Q: What does LAK give for HgNa [Pmma, orthorhombic] (P = 4 GPa, initial space group Cmcm) (remark: doubtful: it includes the strain energy of another functional's geometry)?
A: The relative enthalpy ΔH vs. the Pmma polymorph is -5.930 meV/atom.

Q: What does PBEsol give for HfLaNO₂ [Imma, orthorhombic] (pressurized to 2.5 GPa)?
A: The relative enthalpy ΔH vs. the Pmma polymorph is -79.04 meV/atom.